A15 AlV3, +1% biaxial strain in the (001) plane by BEEF-vdW -> average DOS within approximately ±0.2 eV of the Fermi level 1.796 states/eV per atom, ⟨σ_∥⟩ (tension positive) 0.297 GPa
InCoLa3S7 [P63], no spin by r2SCAN -> calculated E_gap 0.00 eV
PbHfSn2O6 [P4mm] by RS-DDH -> calculated E_gap 2.97 eV
C12H8O2S [C2/c], at 1.5 GPa by LDA -> calculated E_gap 2.70 eV